GeO8Si2Sn in Immm by r²SCAN (remark: doubtful: it includes the strain energy of another functional's geometry) => energy of mixing from GeSi3O8 and GeSn3O8 in the Immm structure 79.75 meV/atom